r²SCAN with HSE06 band edges gives B vacancy in B2AsP in P-4m2 (remark: further charges may be stable) a FWHM at 300 K of the luminescence from electron capture by a centre of charge 0 of 0.19 eV.